First-principles data

crystal, symmetry, system, functional, remark, common logarithm of the vacancy content per matrix atom that puts half of the He in He–vacancy complexes at 100 °C, common logarithm of the vacancy content per matrix atom that puts half of the He in He–vacancy complexes at 400 °C, common logarithm of the vacancy content per matrix atom that puts half of the He in He–vacancy complexes at 800 °C
tetragonal WSi2, "I4/mmm, #139", "bound He–vacancy pair, with the vacancy on the Si site,", r2SCAN, not checked against measurements, -52.6, -29.4, -18.7
hexagonal Ti5Si3, "P63/mcm, #193", "bound He–vacancy pair, with the vacancy on the Si site,", RPBE on rescaled r²SCAN geometries, not checked against measurements, -13.2, -7.8, -5.3
hexagonal TaN, "P-62m, #189", "bound He–vacancy pair, with the vacancy on the Ta site,, lowest in energy of the symmetry-distinct Ta sites", RPBE on rescaled r²SCAN geometries, not checked against measurements, -52.8, -29.3, -18.4